First-principles data

At the r2SCAN, against HSE06's band edges level, interstitial Cu in Sr6ZrO8 (Fm-3m) shows a donor CTL below the CB minimum of 1.61 eV, a trap depth of the deepest defect level, relative to the nearest band edge of 1.61 eV and an energy of the defect's acceptor level (E$_{VBM}$ = 0) of 3.69 eV.

According to r2SCAN, the (20-1) surface of CuGa2O2(PO4) (C2) has a surface energy of 0.84 J/m^2.